| crystal | symmetry | method | remark | magnetic moment [μB per atom] |
|---|---|---|---|---|
| magnesium carbide MgC2 | P42/mnm | r²SCAN | - | 0.0 |
| Ti3CoNi2Pt6 intermetallic | P4/mmm | r²SCAN | - | 0.0 |
| titanium platinum boride Ti5PtB8 | P-6m2 | r²SCAN | - | 0.0 |
| potassium molybdenum selenide KMo3Se3 | P63/m | r2SCAN+rVV10 | - | 0.0 |
| hafnium zirconium oxide Hf3Zr9O23 | P1 | r²SCAN | - | 0.0 |
| VZn2Al intermetallic | P4/mmm | revTPSS | - | 0.0 |
| magnesium cadmium sulfide Mg4CdS5 | I4/m | r²SCAN | - | 0.0 |
| tungsten iridium zinc carbide W3Ir2ZnC | Fd-3m | PBEsol | - | 0.0 |
| LiHfCu4 intermetallic | F-43m | r²SCAN | - | 0.0 |
| Na3CaCuMo3O12 | Ia-3 | r²SCAN | - | 0.0 |
| Ti36Si17BiN18 | P-6m2 | r²SCAN | - | 0.0 |
| zirconium tin oxide ZrSnO4 | Cmmm | r²SCAN | - | 0.0 |
| tin ruthenium telluride SnRuTe | P21/c | r2SCAN+rVV10 | - | 0.0 |
| InTa6C3Se6 | P31m | r²SCAN | - | 0.0 |
| molybdenum nitride Mo7N13 | R3m | r2SCAN+rVV10 | - | 0.0 |
| K2LaSb3O10 | I41/amd | r²SCAN | - | 0.0 |
| CsMgScSe2S | Cmc21 | r2SCAN+rVV10 | - | 0.0 |
| scandium zirconium nitride Sc5Zr2N9 | P4/mmm | r²SCAN | - | 0.0 |
| CaCdFeGaO5 | P212121 | r2SCAN+U | - | 0.0 |
| KBa7Sr7Gd(O2)16 | P1 | r²SCAN | the magnetic order is undecided | 0.1 |
| lithium rhodium boride Li2Rh2B | P4/mbm | r²SCAN | - | 0.0 |
| CsCu3Co4Mn2O12 | C2/m | r2SCAN+U | the magnetic order is undecided | 0.3 |
| actinium zirconium oxide Ac2Zr2O7 | P21 | HSE06 | - | 0.0 |
| tungsten cobalt boride WCoB | C2/m | r²SCAN | - | 0.0 |
| Sr7CrTa4V4O24 | P1 | r2SCAN+U | - | 0.0 |
| strontium calcium oxide SrCa2O3 | Fddd | r²SCAN | - | 0.0 |
| yttrium indium arsenide Y5InAs4 | Cmcm | r²SCAN | - | 0.0 |
| potassium lanthanum indium selenide K3La4InSe8 | R-3m | r2SCAN+rVV10 | - | 0.0 |
| ThNTe | P4/nmm | r²SCAN | - | 0.0 |
| CsPdBi intermetallic | P21/m | rev-vdW-DF2 | - | 0.0 |
| Lu8Al7SbO24 | P-1 | r²SCAN | - | 0.0 |
| Na2YF5 | Cmcm | r²SCAN | - | 0.0 |